Formula & System & Theory & Remark & Result \\
\hline
amorphous In2O3 & O atom (bonded to 4 In at 2.06 to 2.31 Å), defect-free, quenched sample 6 & HSE06 on r2SCAN geometries & such values missed their lab check; a learned potential made the glass & ¹⁷O QCC (C_Q) 3.64 MHz \\
amorphous Ga-Zn oxide (Ga:Zn = 2:1) & O atom (bonded to 2 Ga and 1 Zn; 3.90 Å from the defect) at an O vacancy holding one H (charge -1; as H on metal; the missing O was bonded to 2 Ga and 2 Zn; nearest metals Ga at 1.8 Å, Zn at 2.1 Å, Zn at 2.1 Å, Ga at 2.4 Å and Ga at 3.3 Å) & HSE06 on r2SCAN geometries & such values missed their lab check; a learned potential made the glass; metals trap two of the electrons; includes a lasting rearrangement of the glass & ¹⁷O QCC (C_Q) 5.13 MHz \\
amorphous In-Ga-Zn oxide (In:Ga:Zn = 3:1:1) & O atom (bonded to 2 In, 1 Ga and 1 Zn; 3.19 Å from the defect) at an O vacancy holding one H (charge +1; as H on metal; the missing O was bonded to 1 In and 2 Ga; nearest metals Ga at 1.9 Å, Ga at 2.2 Å, In at 2.8 Å, In at 3.4 Å and In at 3.5 Å) & HSE06 on r2SCAN geometries & such values missed their lab check; a learned potential made the glass & ¹⁷O QCC (C_Q) 3.47 MHz \\
Ga-Zn-O in the amorphous phase (Ga:Zn at. ratio 1:1) & O atom (neighbours Ga at 1.85 Å (which has 4 O), Ga at 2.00 Å (6 O), Zn at 2.04 Å (4 O), Zn at 2.18 Å (3 O); 2.87 Å from the defect) at an O vacancy (charge 0; the missing O was bonded to 1 Ga and 2 Zn; nearest metals Zn at 1.4 Å, Ga at 1.7 Å, Zn at 1.9 Å, Ga at 3.1 Å and Ga at 3.4 Å) & r2SCAN & such values missed their lab check; a learned potential made the glass; the sign means little, as η is near 1 & ¹⁷O QCC (C_Q) 2.55 MHz; electric field gradient asymmetry parameter 0.91 \\
Ga-Zn-O in the amorphous phase (Ga:Zn at. ratio 5:1) & O atom (bonded to 1 Ga and 2 Zn; 3.18 Å from the defect) at an O vacancy (charge +2; the missing O was bonded to 3 Ga; nearest metals Ga at 2.3 Å, Ga at 2.3 Å, Ga at 2.9 Å, Ga at 3.0 Å and Zn at 3.3 Å) & HSE06 on r2SCAN geometries & such values missed their lab check; a learned potential made the glass; includes a lasting rearrangement of the glass; the sign means little, as η is near 1 & ¹⁷O QCC (C_Q) 5.41 MHz \\
In-Ga-O in the amorphous phase (In:Ga at. ratio 3:1) & O atom (bonded to 4 In; 2.87 Å from the defect) at interstitial H (charge -1; as H on metal; nearest metals In at 1.7 Å, In at 2.1 Å, In at 2.9 Å, Ga at 3.0 Å and In at 3.6 Å) & r2SCAN & such values missed their lab check; a learned potential made the glass; usually not the lowest form at this charge; includes a lasting rearrangement of the glass; the sign means little, as η is near 1 & ¹⁷O QCC (C_Q) -1.68 MHz; electric field gradient asymmetry parameter 0.93 \\
non-crystalline In–Ga–Zn oxide with [In]:[Ga]:[Zn] = 2:3:1 & O atom (bonded to 1 In and 2 Zn at 1.92 to 2.02 Å), defect-free, quenched sample 4 & HSE06 on r2SCAN geometries & such values missed their lab check; a learned potential made the glass & ¹⁷O QCC (C_Q) 4.65 MHz \\
In-Zn-O in the amorphous phase (In:Zn at. ratio 1:5) & O atom (bonded to 2 In and 1 Zn at 1.86 to 2.17 Å), defect-free, quenched sample 6 & HSE06 on r2SCAN geometries & such values missed their lab check; a learned potential made the glass & ¹⁷O QCC (C_Q) 5.02 MHz \\
In-Zn-O in the amorphous phase (In:Zn at. ratio 2:1) & O atom (bonded to 3 In; 2.93 Å from the defect) at an O vacancy (charge 0; the missing O was bonded to 3 In; nearest metals In at 1.6 Å, In at 2.0 Å, In at 2.4 Å, Zn at 3.1 Å and In at 3.5 Å) & LAK on r2SCAN geometries & such values missed their lab check; a learned potential made the glass & ¹⁷O QCC (C_Q) -2.66 MHz \\
non-crystalline In–Ga–Zn oxide with [In]:[Ga]:[Zn] = 1:4:1 & O atom (bonded to 3 Ga; 2.67 Å from the defect) at an O vacancy (charge 0; the missing O was bonded to 3 Ga; nearest metals Ga at 1.5 Å, Ga at 1.6 Å, Ga at 2.6 Å, Ga at 3.5 Å and Zn at 3.5 Å) & HSE06 on r2SCAN geometries & such values missed their lab check; a learned potential made the glass & ¹⁷O QCC (C_Q) 6.68 MHz \\
In-Zn-O in the amorphous phase (In:Zn at. ratio 1:3) & O atom (bonded to 2 In and 2 Zn; 3.63 Å from the defect) at an O vacancy (charge +2; the missing O was bonded to 3 In and 1 Zn; nearest metals In at 2.0 Å, Zn at 2.3 Å, In at 2.4 Å, In at 2.7 Å and In at 3.5 Å) & r2SCAN & such values missed their lab check; a learned potential made the glass; includes a lasting rearrangement of the glass & ¹⁷O QCC (C_Q) 1.35 MHz; electric field gradient asymmetry parameter 0.67 \\
In-Ga-O in the amorphous phase (In:Ga at. ratio 1:5) & O atom (bonded to 3 Ga at 1.88 to 1.90 Å), defect-free, quenched sample 6 & r2SCAN & such values missed their lab check; a learned potential made the glass & ¹⁷O QCC (C_Q) 5.93 MHz; electric field gradient asymmetry parameter 0.29 \\
amorphous In-Ga oxide (In:Ga = 1:2) & O atom (bonded to 1 In and 2 Ga at 1.83 to 2.06 Å), defect-free, quenched sample 8 & r2SCAN & such values missed their lab check; a learned potential made the glass & ¹⁷O QCC (C_Q) 5.30 MHz; electric field gradient asymmetry parameter 0.17 \\
non-crystalline In–Ga–Zn oxide with [In]:[Ga]:[Zn] = 2:1:1 & O atom (bonded to 1 In, 1 Ga and 2 Zn; 2.97 Å from the defect) at an O vacancy holding one H (charge -1; as H on metal; the missing O was bonded to 1 In, 1 Ga and 1 Zn; nearest metals Zn at 1.5 Å, Ga at 1.8 Å, In at 2.0 Å, Ga at 2.7 Å and Zn at 3.5 Å) & r2SCAN & such values missed their lab check; a learned potential made the glass; the structure isn't a minimum in HSE06; it may ionize in a larger cell; metals trap two of the electrons, and in HSE06 such forms are almost never as stable as charge +1 & ¹⁷O QCC (C_Q) 2.50 MHz; electric field gradient asymmetry parameter 0.40 \\
non-crystalline In–Ga–Zn oxide with [In]:[Ga]:[Zn] = 1:1:2 & O atom (bonded to 1 In, 2 Ga and 1 Zn; 3.36 Å from the defect) at an O vacancy (charge +2; the missing O was bonded to 4 Zn; nearest metals Zn at 2.2 Å, Zn at 2.5 Å, Zn at 2.6 Å, Ga at 3.3 Å and Ga at 3.6 Å) & r2SCAN & such values missed their lab check; a learned potential made the glass & ¹⁷O QCC (C_Q) 2.14 MHz; electric field gradient asymmetry parameter 0.27 \\
non-crystalline In–Ga–Zn oxide with [In]:[Ga]:[Zn] = 1:3:2 & O atom (bonded to 1 In and 2 Ga; 2.86 Å from the defect) at an O vacancy (charge +2; the missing O was bonded to 2 Ga and 1 Zn; nearest metals Ga at 1.9 Å, Zn at 2.1 Å, Ga at 2.6 Å, Ga at 3.2 Å and Zn at 3.3 Å) & r2SCAN & such values missed their lab check; a learned potential made the glass & ¹⁷O QCC (C_Q) 5.03 MHz; electric field gradient asymmetry parameter 0.17 \\
amorphous InGaZnO$_{4}$ cooled from the melt at 270 K/ps & O atom (neighbours Ga at 1.84 Å (which has 4 O), Zn at 1.99 Å (4 O), Zn at 2.04 Å (4 O); 1.84 Å from the defect) at an O vacancy with one H 4.0 Å away (charge +1; as H on metal; the missing O was bonded to 1 In and 2 Zn; the metals nearest to the vacant site are Zn at 1.8 Å, In at 2.2 Å, Zn at 2.3 Å, In at 2.8 Å and Ga at 3.1 Å) & r2SCAN & such values missed their lab check; a learned potential made the glass; includes a lasting rearrangement of the glass; the sign means little, as η is near 1 & ¹⁷O QCC (C_Q) 2.69 MHz; electric field gradient asymmetry parameter 0.92 \\
In-Zn-O in the amorphous phase (In:Zn at. ratio 5:1) & O atom (neighbours In at 2.07 Å (which has 5 O), In at 2.15 Å (6 O), In at 2.18 Å (6 O); 2.62 Å from the defect) at an O vacancy holding one H (charge -1; as H on metal; the missing O was bonded to 4 In; nearest metals In at 1.7 Å, In at 2.4 Å, In at 2.4 Å, In at 2.8 Å and Zn at 3.4 Å) & HSE06 on r2SCAN geometries & such values missed their lab check; a learned potential made the glass; metals trap two of the electrons, and in HSE06 such forms are almost never as stable as charge +1 & ¹⁷O QCC (C_Q) 2.27 MHz; electric field gradient asymmetry parameter 0.79 \\
non-crystalline In–Ga–Zn oxide with [In]:[Ga]:[Zn] = 10:1:1 & O atom (bonded to 2 In and 1 Ga at 1.87 to 2.02 Å), defect-free, quenched sample 5 & HSE06 on r2SCAN geometries & such values missed their lab check; a learned potential made the glass & ¹⁷O QCC (C_Q) 5.43 MHz \\
amorphous Ga2O3 & O atom (bonded to 3 Ga; 3.62 Å from the defect) at an O vacancy holding one H (charge -1; as H on metal; the missing O was bonded to 3 Ga; nearest metals Ga at 1.7 Å, Ga at 1.9 Å, Ga at 2.1 Å, Ga at 3.1 Å and Ga at 3.3 Å) & r2SCAN & such values missed their lab check; a learned potential made the glass; metals trap two of the electrons; includes a lasting rearrangement of the glass & ¹⁷O QCC (C_Q) 5.81 MHz; electric field gradient asymmetry parameter 0.52 \\
non-crystalline In–Ga–Zn oxide with [In]:[Ga]:[Zn] = 1:1:4 & O atom (bonded to 4 Zn; 2.99 Å from the defect) at an O vacancy (charge +2; the missing O was bonded to 1 In, 1 Ga and 2 Zn; nearest metals Zn at 2.6 Å, In at 2.6 Å, Ga at 2.7 Å, Zn at 2.8 Å and Ga at 3.2 Å) & LAK on r2SCAN geometries & such values missed their lab check; a learned potential made the glass & ¹⁷O QCC (C_Q) 1.75 MHz \\
non-crystalline In–Ga–Zn oxide with [In]:[Ga]:[Zn] = 2:1:3 & O atom (bonded to 1 In and 4 Zn at 1.90 to 2.25 Å), defect-free, quenched sample 4 & HSE06 on r2SCAN geometries & such values missed their lab check; a learned potential made the glass; the sign means little, as η is near 1 & ¹⁷O QCC (C_Q) 1.17 MHz \\
non-crystalline In–Ga–Zn oxide with [In]:[Ga]:[Zn] = 3:2:1 & O atom (bonded to 2 In, 1 Ga and 1 Zn at 1.82 to 2.52 Å), defect-free, quenched sample 7 & r2SCAN & such values missed their lab check; a learned potential made the glass & ¹⁷O QCC (C_Q) -3.01 MHz; electric field gradient asymmetry parameter 0.89 \\
In-Ga-O in the amorphous phase (In:Ga at. ratio 2:1) & O atom (bonded to 2 In and 1 Ga; 2.58 Å from the defect) at interstitial H (charge +1; as a hydroxyl; nearest metals In at 2.6 Å, Ga at 2.6 Å, In at 2.7 Å, In at 2.8 Å and In at 3.5 Å) & r2SCAN & such values missed their lab check; a learned potential made the glass & ¹⁷O QCC (C_Q) 3.60 MHz; electric field gradient asymmetry parameter 0.47 \\